Simulation summary

InGaZnO4 in the amorphous state, O atom (neighbours Ga at 2.03 Å (which has 6 O), In at 2.12 Å (5 O), In at 2.18 Å (6 O), In at 2.50 Å (6 O)), defect-free, quenched sample 4, 1 eV broadening, energy scale calibrated to ZnO's measured peak | LAK with a full core hole on r2SCAN geometries (remark: not checked against measurements; a learned potential made the glass) | σ_peak (O K-edge absorption, 1st of 2 peaks): 0.89 Mb | X-ray absorption cross-section σ at the 2nd of 2 O K-edge peaks: 0.70 Mb